With LAK on r2SCAN geometries, we obtain for an O atom (bonded to 3 Ga; to 4 Ga without the defect; 3.52 Å from the defect) at interstitial H (charge -1; as a hydroxyl; nearest metals Ga at 2.0 Å, Ga at 2.5 Å, Ga at 2.5 Å, Ga at 3.1 Å and Ga at 3.7 Å) in a-Ga2O3 (remark: such values missed their lab check; a learned potential made the glass; metals trap two of the electrons, and in HSE06 such forms are almost never as stable as charge +1) a ¹⁷O quadrupolar coupling constant C_Q of 3.74 MHz.
With LAK on r2SCAN geometries, we obtain for an O atom (bonded to 3 In and 1 Zn; 3.72 Å from the defect) at interstitial H (charge -1; as a hydroxyl; nearest metals Ga at 2.3 Å, Zn at 2.6 Å, In at 2.8 Å, In at 2.8 Å and Zn at 2.9 Å) in low-density a-InGaZnO4 (ρ = 5.53 g/cm³) (remark: such values missed their lab check; a learned potential made the glass; it may ionize in a larger cell; metals trap two of the electrons, and in HSE06 such forms are almost never as stable as charge +1; includes a lasting rearrangement of the glass) a ¹⁷O quadrupolar coupling constant C_Q of -2.14 MHz.
Calculations on an O atom (bonded to 2 In and 1 Zn; 3.06 Å from the defect) at an O vacancy holding two H (charge +2; as one H on metal and a hydroxyl; the missing O was bonded to 4 In; nearest metals In at 2.1 Å, In at 2.3 Å, In at 2.6 Å, In at 2.6 Å and In at 3.3 Å) in amorphous 4:2:3 indium-gallium-zinc oxide with HSE06 on r2SCAN geometries (remark: such values missed their lab check; a learned potential made the glass) yield a ¹⁷O quadrupolar coupling constant C_Q of 4.22 MHz.
Calculations on an O atom (bonded to 2 In and 1 Ga at 1.84 to 2.28 Å) in amorphous In-Ga oxide (In:Ga = 2:1) (defect-free, quenched sample 1) with HSE06 on r2SCAN geometries (remark: such values missed their lab check; a learned potential made the glass) yield a ¹⁷O quadrupolar coupling constant C_Q of 4.17 MHz.
With DFT (r2SCAN), we obtain for an O atom (bonded to 2 Ga and 1 Zn; 2.86 Å from the defect) at an O vacancy holding two H (charge 0; as two H on metals; the missing O was bonded to 3 Ga; nearest metals Ga at 1.6 Å, Ga at 2.2 Å, Ga at 3.1 Å, Zn at 3.2 Å and Ga at 3.3 Å) in amorphous Ga-Zn oxide (Ga:Zn = 2:1) (remark: such values missed their lab check; a learned potential made the glass) a ¹⁷O quadrupolar coupling constant C_Q of 5.79 MHz and an asymmetry parameter of the nuclear quadrupole interaction of 0.36.
With DFT (r2SCAN), we obtain for an O atom (bonded to 4 In; 3.08 Å from the defect) at an O vacancy holding one H (charge +1; as H on metal; the missing O was bonded to 2 In, 1 Ga and 1 Zn; nearest metals Ga at 1.9 Å, In at 2.4 Å, In at 2.5 Å, Zn at 2.6 Å and In at 3.4 Å) in amorphous 3:1:1 indium-gallium-zinc oxide (remark: such values missed their lab check; a learned potential made the glass) a ¹⁷O quadrupolar coupling constant C_Q of -1.94 MHz and an asymmetry parameter of the nuclear quadrupole interaction of 0.72.
With DFT (r2SCAN), we obtain for an O atom (bonded to 2 Ga and 1 Zn; to 1 In, 2 Ga and 1 Zn without the defect; 3.96 Å from the defect) at interstitial H (charge -1; as a hydroxyl; nearest metals Zn at 2.3 Å, Zn at 2.4 Å, In at 2.5 Å, Zn at 2.8 Å and Zn at 3.1 Å) in amorphous 1:1:2 indium-gallium-zinc oxide (remark: such values missed their lab check; a learned potential made the glass; metals trap two of the electrons, and in HSE06 such forms are almost never as stable as charge +1) a ¹⁷O quadrupolar coupling constant C_Q of 4.69 MHz and an asymmetry parameter of the nuclear quadrupole interaction of 0.67.
Calculations on an O atom (bonded to 1 Ga and 2 Zn; 2.67 Å from the defect) at interstitial H (charge -1; as H on metal; nearest metals Zn at 1.6 Å, Ga at 2.4 Å, Zn at 2.8 Å, Zn at 2.9 Å and Zn at 3.0 Å) in amorphous In-Ga-Zn oxide (In:Ga:Zn = 1:3:6) with HSE06 on r2SCAN geometries (remark: such values missed their lab check; a learned potential made the glass; usually not the lowest form at this charge) yield a ¹⁷O quadrupolar coupling constant C_Q of 4.49 MHz.
Calculations on an O atom (of a hydroxyl; neighbours Ga at 1.91 Å (which has 4 O), Zn at 2.02 Å (4 O), Zn at 2.21 Å (4 O); H at 1.015 Å; 1.01 Å from the defect) at interstitial H (charge -1; as a hydroxyl; nearest metals Zn at 2.2 Å, Ga at 2.3 Å, Zn at 2.5 Å, Zn at 2.6 Å and Zn at 2.7 Å) in amorphous ternary oxide containing gallium and zinc in a mole ratio of 1 to 5 with DFT (r2SCAN) (remark: such values missed their lab check; a learned potential made the glass; metals trap two of the electrons, and in HSE06 such forms are almost never as stable as charge +1; includes a lasting rearrangement of the glass; the sign means little, as η is near 1) yield a ¹⁷O quadrupolar coupling constant C_Q of 4.61 MHz and an asymmetry parameter of the nuclear quadrupole interaction of 0.89.
Calculations on an O atom (bonded to 2 In and 2 Zn; 3.68 Å from the defect) at an O vacancy (charge +2; the missing O was bonded to 1 In and 3 Zn; nearest metals Zn at 2.0 Å, Zn at 2.2 Å, In at 2.4 Å, Zn at 2.7 Å and Zn at 3.3 Å) in amorphous ternary oxide containing indium and zinc in a mole ratio of 1 to 2 with DFT (r2SCAN) (remark: such values missed their lab check; a learned potential made the glass; includes a lasting rearrangement of the glass) yield a ¹⁷O quadrupolar coupling constant C_Q of 2.03 MHz and an asymmetry parameter of the nuclear quadrupole interaction of 0.53.
Calculations on an O atom (bonded to 2 Ga and 2 Zn; 2.91 Å from the defect) at an O vacancy (charge 0; the missing O was bonded to 3 Ga; nearest metals Ga at 1.5 Å, Ga at 1.7 Å, Ga at 2.3 Å, Ga at 3.1 Å and Zn at 3.1 Å) in amorphous 1:4:1 indium-gallium-zinc oxide with DFT (r2SCAN) (remark: such values missed their lab check; a learned potential made the glass) yield a ¹⁷O quadrupolar coupling constant C_Q of -2.69 MHz and an asymmetry parameter of the nuclear quadrupole interaction of 0.31.
With DFT (r2SCAN), we obtain for an O atom (bonded to 1 In and 3 Zn at 1.97 to 2.06 Å) in amorphous ternary oxide containing indium and zinc in a mole ratio of 1 to 5 (defect-free, melt-quenched sample 1) (remark: such values missed their lab check; a learned potential made the glass; the sign means little, as η is near 1) a ¹⁷O quadrupolar coupling constant C_Q of -2.26 MHz and an asymmetry parameter of the nuclear quadrupole interaction of 0.93.